Crystal & Symmetry & Case & Method & Result \\
\hline
CrPS₃ & #12 & lattice parameters set to CrPSe₃ values & DFT-r2SCAN & density of states within about 0.2 eV of the Fermi level 0.258 states/eV per atom; spin polarisation near the Fermi level 36.30 %; largest spin moment on one atom 2.954 μB \\
Ti₂Ni₄ZnAl & #164 & - & optB88-vdW & density of states within about 0.2 eV of the Fermi level 0.836 states/eV per atom \\
La4CoAg2 & C2/m & at 6 GPa & DFT-HSE06 & density of states within about 0.2 eV of the Fermi level 0.682 states/eV per atom \\
B5NAs4 & R3m & - & DFT-r2SCAN & density of states within about 0.2 eV of the Fermi level 0.023 states/eV per atom \\
AsSb₂Te₄ & #166 & - & r2SCAN+SOC & density of states within about 0.2 eV of the Fermi level 0.482 states/eV per atom \\
HfIr₆Sn & #123 & - & PBEsol+SOC & density of states within about 0.2 eV of the Fermi level 0.745 states/eV per atom \\
Ti₂W₃ & #166 & - & DFT-r2SCAN & density of states within about 0.2 eV of the Fermi level 1.071 states/eV per atom \\
SrAgAs & #187 & - & DFT-PBEsol & density of states within about 0.2 eV of the Fermi level 0.193 states/eV per atom; mean Fermi velocity 3.725 10⁵ m/s; shear modulus (Hill average) 30.79 GPa; Young's modulus (Hill average) 78.17 GPa; elastic constant C11 128.5 GPa; elastic constant C12 57.34 GPa \\
MnGaAl₃ & #74 & -0.75% isotropic strain within the (001) plane & optPBE-vdW & density of states within about 0.2 eV of the Fermi level 0.427 states/eV per atom; spin polarisation near the Fermi level -1.96 %; largest spin moment on one atom 0.566 μB \\
Sn2HgSeTe2 & Imm2 & - & r2SCAN+SOC & density of states within about 0.2 eV of the Fermi level 0.394 states/eV per atom \\
MgLaNi₂Ga₂ & #164 & +1.6% isotropic strain within the (0001) plane & DFT-r2SCAN & density of states within about 0.2 eV of the Fermi level 0.570 states/eV per atom; energy relative to the unstrained cell 5.386 meV/atom; mean in-plane stress, positive in tension 3.155 GPa \\
BaAl₂SnO₆ & #123 & - & DFT-r2SCAN & density of states within about 0.2 eV of the Fermi level 0.133 states/eV per atom \\
Mn₄Pt₂CuAg & #21 & +3% biaxial (001) strain at constant perpendicular cell length & DFT-HSE06 & density of states within about 0.2 eV of the Fermi level 0.300 states/eV per atom; spin polarisation near the Fermi level -1.18 %; largest spin moment on one atom 4.377 μB \\
CaAg₆Ge₂ & #123 & - & DFT-HSE06 & density of states within about 0.2 eV of the Fermi level 0.220 states/eV per atom \\
Y₂PdMn₃Ga₄ & #115 & - & DFT-r2SCAN & density of states within about 0.2 eV of the Fermi level 0.531 states/eV per atom; spin polarisation near the Fermi level -3.49 %; shear modulus (Hill average) 27.35 GPa; Young's modulus (Hill average) 74.21 GPa; elastic constant C11 116.2 GPa; elastic constant C12 55.78 GPa \\
SrMoS₃ & #221 & P = 6 GPa & DFT (LDA) & density of states within about 0.2 eV of the Fermi level 0.456 states/eV per atom \\
Sc₄IrAg₂Zn & #166 & P = 12 GPa & DFT (LDA) & density of states within about 0.2 eV of the Fermi level 0.735 states/eV per atom \\
FePt2Zn & P4/mmm & +1.2% biaxial strain in the (001) plane & BLYP & density of states within about 0.2 eV of the Fermi level 0.450 states/eV per atom; mean Fermi velocity 5.612 10⁵ m/s; spin polarisation near the Fermi level -44.39 %; largest spin moment on one atom 3.025 μB \\
NbMoAl₆ & #123 & -4.5% [001] uniaxial strain, lateral dimensions fixed & rVV10 & density of states within about 0.2 eV of the Fermi level 0.493 states/eV per atom; energy relative to the unstrained cell 27.41 meV/atom; uniaxial stress, positive in tension -13.11 GPa \\
Ta₂CrCu & #123 & - & optB86b-vdW & density of states within about 0.2 eV of the Fermi level 0.917 states/eV per atom; mean Fermi velocity 2.908 10⁵ m/s \\
Ag₃Bi₂ & #12 & - & HSE12s & density of states within about 0.2 eV of the Fermi level 0.340 states/eV per atom \\
Ru4CoAu4 & I4/mmm & - & LDA (VWN) & density of states within about 0.2 eV of the Fermi level 1.304 states/eV per atom; spin polarisation near the Fermi level -28.70 %; largest spin moment on one atom 1.831 μB \\
Co4ZnIn3 & P4/mmm & - & DFT-HSE06 & density of states within about 0.2 eV of the Fermi level 0.215 states/eV per atom; shear modulus (Hill average) 85.42 GPa; Young's modulus (Hill average) 216.8 GPa; elastic constant C11 246.0 GPa; elastic constant C12 113.5 GPa; elastic constant C13 109.2 GPa \\
CsAuF₄ & #123 & - & SG4 & density of states within about 0.2 eV of the Fermi level 0.158 states/eV per atom \\
CsCl-type VRu & - & - & DFT-PBEsol & density of states within about 0.2 eV of the Fermi level 1.648 states/eV per atom; mean Fermi velocity 3.022 10⁵ m/s \\
W₃Pb & #223 & +1% isotropic strain within the (111) plane & r2SCAN+rVV10 & density of states within about 0.2 eV of the Fermi level 0.561 states/eV per atom; energy relative to the unstrained cell 3.275 meV/atom; mean in-plane stress, positive in tension 3.014 GPa \\
Ni3In & P63/mmc & +4.5% biaxial strain in the (0001) plane, other dimensions held & DFT-PBEsol & density of states within about 0.2 eV of the Fermi level 1.117 states/eV per atom; spin polarisation near the Fermi level -38.42 %; largest spin moment on one atom 0.186 μB; energy relative to the unstrained cell 51.62 meV/atom; mean in-plane stress, positive in tension 12.99 GPa \\
BaYSb & #139 & - & DFT-HSE06 & density of states within about 0.2 eV of the Fermi level 0.843 states/eV per atom \\
Mg₂Pt₂ZnIn & #115 & P = 8 GPa & WC & density of states within about 0.2 eV of the Fermi level 0.400 states/eV per atom \\
MoCr₂Ge & #40 & P = 6 GPa & revTPSS & density of states within about 0.2 eV of the Fermi level 0.684 states/eV per atom \\
VCu₃ & #225 & - & rev-vdW-DF2 & density of states within about 0.2 eV of the Fermi level 0.571 states/eV per atom; mean Fermi velocity 2.757 10⁵ m/s \\
ZrTa2Fe3 & P4/mmm & - & DFT-r2SCAN & density of states within about 0.2 eV of the Fermi level 0.643 states/eV per atom; spin polarisation near the Fermi level 35.16 %; shear modulus (Hill average) 76.47 GPa; Young's modulus (Hill average) 199.6 GPa; elastic constant C11 303.9 GPa; elastic constant C12 106.2 GPa \\